DFT results

We ran r2SCAN+rVV10 on orthorhombic RbNiO$_{2}$ (rubidium nickel oxide) (Pmmn, orthorhombic) and found that its K$_{0}$ is 73 GPa.
When hexagonal Ir$_{3}$B$_{2}$ (iridium boride) (P6$_{3}$/mmc, hexagonal) is calculated with r2SCAN, the K$_{0}$ is 309 GPa.
We ran PBE on orthorhombic EuMo$_{2}$Si$_{2}$B$_{4}$ (Immm, orthorhombic) and found that its K$_{0}$ is 178 GPa.
When CeGdRu6C2 (Fm-3m) is calculated with r2SCAN, the K$_{0}$ is 233 GPa.
When orthorhombic Au$_{2}$PdSn intermetallic (Pmmn, orthorhombic) is calculated with r2SCAN, the K$_{0}$ is 135 GPa.
We ran r2SCAN on Heusler YAg$_{2}$In and found that its K$_{0}$ is 85 GPa.
When tetragonal Ti$_{3}$ReCu intermetallic (I4mm, tetragonal) is calculated with r2SCAN, the K$_{0}$ is 158 GPa.
We ran PBE on hexagonal CeScCSe (P6$_{3}$mc, hexagonal) and found that its K$_{0}$ is 97 GPa.
We ran r2SCAN on cubic LuPtSn intermetallic (F$\bar{4}$3m, cubic) and found that its K$_{0}$ is 111 GPa.
When orthorhombic NbWMo intermetallic (Fmm2, orthorhombic) is calculated with r2SCAN, the K$_{0}$ is 253 GPa.
When PbB6 (Pm-3m) is calculated with r2SCAN, the K$_{0}$ is 157 GPa.
We ran PBE on tetragonal Nd$_{3}$Ni$_{2}$B$_{2}$N$_{3}$ (I4/mmm, tetragonal) and found that its K$_{0}$ is 157 GPa.
We ran r2SCAN on orthorhombic YRhIr intermetallic (Cmcm, orthorhombic) (no spin) and found that its K$_{0}$ is 190 GPa.
We ran r2SCAN on tetragonal Sr$_{2}$Ca$_{2}$Bi$_{2}$O (strontium calcium bismuth oxide) (I4/mmm, tetragonal) and found that its K$_{0}$ is 45 GPa.
We ran r2SCAN on orthorhombic LiCa$_{2}$AlSi$_{2}$ (lithium calcium aluminum silicide) (Pmc2$_{1}$, orthorhombic) and found that its K$_{0}$ is 54 GPa.
When NaBO2 (P21/c) is calculated with r2SCAN+rVV10, the K$_{0}$ is 68 GPa.
When rhombohedral Pb$_{6}$Mg$_{2}$Ge$_{11}$O$_{30}$ (R$\bar{3}$, rhombohedral) is calculated with r2SCAN+rVV10, the K$_{0}$ is 54 GPa.
When VTc2Ge (Fm-3m) is calculated with r2SCAN, the K$_{0}$ is 265 GPa.
We ran r2SCAN on orthorhombic YCoGa$_{2}$ intermetallic (Cmcm, orthorhombic) and found that its K$_{0}$ is 101 GPa.
When hexagonal Pt$_{2}$Si (platinum silicide) (P$\bar{6}$2m, hexagonal) is calculated with r2SCAN, the K$_{0}$ is 218 GPa.
When V3Mn3B2C (P-62m) is calculated with PBE, the K$_{0}$ is 297 GPa.
We ran r2SCAN+rVV10 on cubic Cs$_{2}$PtHg intermetallic (Fm$\bar{3}$m, cubic) and found that its K$_{0}$ is 20 GPa.
When cubic Cs$_{6}$HgBiF$_{2}$ (cesium mercury bismuth fluoride) (Fm$\bar{3}$m, cubic) is calculated with r2SCAN, the K$_{0}$ is 14 GPa.
When tetragonal Yb$_{7}$Pb$_{3}$H$_{2}$ (ytterbium lead hydride) (I4/mmm, tetragonal) is calculated with r2SCAN, the K$_{0}$ is 41 GPa.